First-principles data

When the gas-phase ion-pair formation e⁻ + SnMeBr → SnBr⁺ + CH3⁻ + e⁻ is calculated with CCSD(T)//ωB97X-D3(BJ) (remark: not checked against measurements), the 0 K thermochemical threshold energy is 9.38 eV.